formula	system	functional	remark	log10 of the uptake rate ratio, surface-oxidized Mo versus SiO2, 250 °C	log10 of the uptake rate ratio, surface-oxidized Mo versus SiO2, 350 °C
MoO3 (amorphous, OH: 4.1 nm⁻², Mo native oxide model) vs SiO2 (amorphous, OH: 4.1 nm⁻²)	initial uptake of (ethylcyclopentadienyl)(pyrrolyl)ruthenium with no inhibitor, precursor partial pressure 10 Pa	transition-state theory on rev-vdW-DF2//r2SCAN+rVV10 (no better than guessing on published processes)	this method missed its lab check on sticking probabilities; first steps on ideal surfaces, not a film's selectivity; one patch of a glass that a learned potential made; the slab has a lower form; this approach missed its lab check on selectivity; uptake on SiO2 is rough; uptake on oxidised Mo is rough	5.6	4.4